single N-for-O substitution in a low-density model of amorphous InGaZnO4 at 4.75 g/cm³, at an O site originally bonded to Ga at 1.86 Å, Ga at 1.89 Å, In at 2.23 Å by r2SCAN (remark: a learned potential made the glass; not checked against measurements, and a related check on crystals missed; a single hole may be bound too weakly; one site in one model) → Ec − ε(−/0) 0.96 eV, ε(−/0) − Ev 0.63 eV
α-cristobalite SiO2(101) (4.9 single silanols per nm²) with adsorbed Cl2, coverage 0.61 per nm², intact by r2SCAN+rVV10 → substrate deformation energy E_def,sub 0.09 eV, adsorbate distortion energy 0.01 eV, interaction energy between the distorted adsorbate and distorted surface -0.46 eV, adsorption energy contribution from nonlocal vdW correlation -0.14 eV, change in zero-point vibrational energy on adsorption 0.02 eV, highest adsorbate harmonic frequency 502 cm-1